Calculated properties

Crystal  Symmetry  Case  Theory  Remark  Calculated VBM–CBM gap [eV]
Sb3Ga3N5As  P3m1  -  MS2  -  0.00
Ni3W  Pmmn  -  TM  -  0.00
TaNTe  P4/nmm  -  rVV10+SOC  -  0.00
In4STe5  C2/m  -  r2SCAN  -  0.00
Sr2PtNiO6  R-3  -0.5% biaxial strain in the (11-20) plane  PBEsol+DMFT  -  0.00
NiBaS3  P6_3/mmc  -  HISS  doubtful  0.98
Ag2UGe2  I4/mmm  -  r2SCAN+SOC  -  0.00
Hg3BeSeTe3  Amm2  -  WC  -  0.00
GeHf4C4Sn  I-4  -  HSE06  -  1.07
Al4AsSb3  Cm  on the lattice of Al4PSb3  BLYP  -  0.45
LuSmSi  I4/mmm  at the lattice parameters of SmScSi  r2SCAN  -  0.00
La3Ca3As2PS3  Cm  -  ωB97X  -  5.52